With HSE06-D3(BJ)//r²SCAN+rVV10, we obtain for the etch step (*Ge)(*GeH)2GeF + HF(g) + H2O(g) → (*Ge)(*GeH)GeF2 + *GeH2 + H2O(g) (HF breaking the Ge-Ge chain bond, with H2O as the proton's relay) on Ge(110), with one H on each top Ge atom (1.36 nm² cell) (remark: not checked against measurements) an E_coads (both molecules before reaction, negative when bound) of -0.89 eV, an energy of the separated products relative to the separated reactants of 0.59 eV, an energy of reaction from infinitely separated reactants to surface-bound products prior to desorption of 0.30 eV and an energy required to desorb the volatile reaction product of 0.29 eV.
With RPBE//r²SCAN+rVV10, we obtain for the etch step (*Si)3Si(CH3) + HF(g) + H2O(g) → (*Si)2SiF(CH3) + *SiH + H2O(g) (HF breaking the Si-Si back bond, with H2O as the proton's relay) on CH3-terminated Si(111) (one CH3 per top-layer Si) (in-plane cell area of 1.15 nm²) (remark: not checked against measurements) an E_coads (both molecules before reaction, negative when bound) of -0.28 eV, an energy of the separated products relative to the separated reactants of 0.78 eV, an energy of reaction from infinitely separated reactants to surface-bound products prior to desorption of 0.82 eV and an energy required to desorb the volatile reaction product of -0.04 eV.
With HSE06-D3(BJ)//r²SCAN+rVV10, we obtain for the reaction O-SiH(NMe2)2* + H2O + H2O → O-SiH(NMe2)(OH)* + HNMe2 + H2O (co-reactant's ligand exchange; following O-H* + SiH(NMe2)3 → O-SiH(NMe2)2* + HNMe2; the grafted Si is bonded to one O of the surface) on α-cristobalite SiO2(101) surface with a single-silanol density of 4.9 nm⁻² (surface supercell of 1.63 nm²) (remark: not checked against measurements) a pre-reaction co-adsorption energy of both molecules, negative for binding of -1.31 eV, an overall reaction energy, from separated reactants to separated products of -0.11 eV, an E_rxn at the most stable site found (separated products vs. separated reactants) of -0.47 eV, an E_rxn with the gaseous product still adsorbed, relative to the separated reactants of -1.09 eV and an E_des (both gaseous products together) of 0.98 eV.
With HSE06-D3(BJ)//r²SCAN+rVV10, we obtain for the etch step (*N)2(*NH)SiF + HF(g) + NH3(g) → (*N)2SiF2···*NH2 + NH3(g) (HF adding across the Si-N back bond (to *NH), with NH3 as the proton's relay) on β-phase Si3N4 (0001) surface functionalized with fluorine at 6.0 atoms/nm² and NH at 6.0 groups/nm² (in-plane cell area of 1.50 nm²) (remark: not checked against measurements) an E_coads (both molecules before reaction, negative when bound) of -1.14 eV, an energy of the separated products relative to the separated reactants of 0.32 eV, an energy of reaction from infinitely separated reactants to surface-bound products prior to desorption of -0.16 eV and an energy required to desorb the volatile reaction product of 0.48 eV.
With r²SCAN+rVV10, we obtain for the etch step (*NH)(*O)SiF2 + HF(g) + H2O(g) → (*O)SiF3···*NH2 + H2O(g) (HF adding across the Si-N back bond, with H2O as the proton's relay; once the site has reacted with 1 HF) on amorphous Si2N2O with 1.7 × 10¹⁴ NH2/cm², 3.4 × 10¹⁴ OH/cm² and 3.4 × 10¹⁴ NH/cm² (initial-state bond distances at the Si site: 1.58 and 1.60 Å to F, 1.62 Å to O, 1.68 Å to N, surface cell of 1.18 nm²) (remark: not checked against measurements; one patch of a glass that a learned potential made; one site of one small amorphous model; the surface is metastable, as it has a lower form) an E_coads (both molecules before reaction, negative when bound) of -1.34 eV.
With ωB97M-V//r²SCAN+rVV10 with a CCSD(T) cluster correction, we obtain for the etch step (*Ge)Ge(OH)3 + H2O(g) + H2O(g) → *GeH + Ge(OH)4(g) + H2O(g) (H2O breaking the last Ge-Ge back bond, with a second H2O as the proton's relay; once the site has reacted with 2 H2O) on Si0.5Ge0.5(100)-(2×1) with one H per dimer atom (cell area 1.22 nm²) (remark: not checked against measurements; one random arrangement of the alloy) an E_coads of both molecules before reaction (negative if bound) of -0.92 eV, a net reaction energy including product desorption, relative to the separated reactants of 0.22 eV, an energy change from the separated reactants to the products as adsorbed, desorption not included of -0.68 eV and a combined desorption energy of the two gas-phase products of 0.90 eV.
With r²SCAN+rVV10, we obtain for the etch step *Ga + *OH + HF(g) + H2O(g) → *Ga-F + H2O(g) + H2O(g) (HF turning OH into H2O, with H2O as the proton's relay) on GaAs(110), with one OH on each top Ga and one H on each top As (cell area 1.35 nm²) (remark: not checked against measurements; the surface is metastable, as it has a lower form) an E_coads of both molecules before reaction (negative if bound) of -1.42 eV, a net reaction energy including product desorption, relative to the separated reactants of -0.11 eV, a reaction energy ΔE = E(separated products) − E(separated reactants), best site found of -0.40 eV and an energy change from the separated reactants to the products as adsorbed, desorption not included of -1.65 eV.
With r²SCAN+rVV10, we obtain for the etch step (*C)3SiH + H2O(g) + H2O(g) → (*C)3Si(OH) + H2(g) + H2O(g) (H2O replacing H, with a second H2O as the proton's relay) on H-terminated 4H-SiC(0001) (one H per surface Si atom) (in-plane cell area of 0.98 nm²) (remark: not checked against measurements; on the hexagonally stacked one of this polytype's two terraces) an E_coads (both molecules before reaction, negative when bound) of -0.47 eV, an energy of the separated products relative to the separated reactants of -0.97 eV, an energy of reaction from infinitely separated reactants to surface-bound products prior to desorption of -1.26 eV and an E_des (both gaseous products together) of 0.30 eV.
With ωB97M-V//r²SCAN+rVV10, we obtain for the etch step *Hf + *OH + HCl(g) + H2O(g) → *Hf-Cl + H2O(g) + H2O(g) (HCl turning OH into H2O, with H2O as the proton's relay) on amorphous HfO2 slab with an areal density of 6.7 OH per nm² (cell area 1.19 nm²) (remark: not checked against measurements; one patch of a glass that a learned potential made) an E_coads of both molecules before reaction (negative if bound) of -1.00 eV, a net reaction energy including product desorption, relative to the separated reactants of -0.59 eV, a reaction energy ΔE = E(separated products) − E(separated reactants), best site found of -0.71 eV, an energy change from the separated reactants to the products as adsorbed, desorption not included of -1.78 eV and a combined desorption energy of the two gas-phase products of 1.19 eV.
With rev-vdW-DF2//r²SCAN+rVV10, we obtain for the etch step *TiF + *O + HF(g) + HF(g) → *TiF-F + *O-H + HF(g) (HF splitting its H-F bond over TiF and O, with a second HF as the proton's relay) on (110)-oriented rutile TiO2 whose fluorinated surface holds 5.2 terminal and 5.2 bridging F ligands per square nanometre (cell area 1.15 nm²) (remark: not checked against measurements; sensitive to the slab's thickness; the surface is metastable, as it has a lower form) an E_coads of both molecules before reaction (negative if bound) of -0.56 eV, a net reaction energy including product desorption, relative to the separated reactants of 0.73 eV and an energy change from the separated reactants to the products as adsorbed, desorption not included of 0.40 eV.
Calculations on the etch step *Al + *OH + HF(g) + HF(g) → *Al-F + HF(g) + H2O(g) (HF turning OH into H2O, with a second HF as the proton's relay) on amorphous Al2O3 slab with an areal density of 7.2 OH per nm² (cell area 1.11 nm²) with RPBE//r²SCAN+rVV10 (remark: not checked against measurements; one patch of a glass that a learned potential made; other bonds change too; the surface is metastable, as it has a lower form) yield an E_coads of both molecules before reaction (negative if bound) of -1.07 eV.
Calculations on the etch step *AlF + *NH + HF(g) + HF(g) → *AlF-F + *NH-H + HF(g) (HF splitting its H-F bond over AlF and NH, with a second HF as the proton's relay) on F/H-terminated AlN(10-10) (one F per surface Al, one H per surface N) (in-plane cell area of 0.93 nm²) with HSE06-D3(BJ)//r²SCAN+rVV10 (remark: not checked against measurements) yield an E_coads (both molecules before reaction, negative when bound) of -0.92 eV, an energy of the separated products relative to the separated reactants of 1.45 eV, a reaction energy E_rxn (separated reactants to separated products, best of the sites sampled) of 1.01 eV and an energy of reaction from infinitely separated reactants to surface-bound products prior to desorption of 0.93 eV.
With RPBE//r²SCAN+rVV10, we obtain for the etch step *ZrF4 + *O + HF(g) + HF(g) → *ZrF4-F + *O-H + HF(g) (HF splitting its H-F bond over ZrF4 and O, with a second HF as the proton's relay) on fluorinated monoclinic ZrO2(-111), with 18.0 F per nm² (at a site with one Zr that starts bonded to O at 1.97, O at 1.99, O at 2.24, F at 2.02, F at 2.07, F at 2.16 and F at 2.36 Å, 1.33 nm² cell) (remark: not checked against measurements; the surface is metastable, as it has a lower form) an E_coads (both molecules before reaction, negative when bound) of -0.21 eV, an energy of the separated products relative to the separated reactants of 1.28 eV, an energy of reaction from infinitely separated reactants to surface-bound products prior to desorption of 1.17 eV and an energy required to desorb the volatile reaction product of 0.12 eV.
With r²SCAN+rVV10, we obtain for the etch step *Sr + *OH + HF(g) + NH3(g) → *Sr-F + H2O(g) + NH3(g) (HF turning OH into H2O, with NH3 as the proton's relay, with its F going to Sr) on hydroxylated tetragonal SrTiO3(001), SrO-ended, with 3.3 OH that bridge two Sr and 3.3 lattice OH per nm² (cell area 1.21 nm²) (remark: not checked against measurements; the surface is metastable, as it has a lower form) an E_coads of both molecules before reaction (negative if bound) of -1.57 eV, a net reaction energy including product desorption, relative to the separated reactants of -0.80 eV, an energy change from the separated reactants to the products as adsorbed, desorption not included of -2.14 eV and a combined desorption energy of the two gas-phase products of 1.33 eV.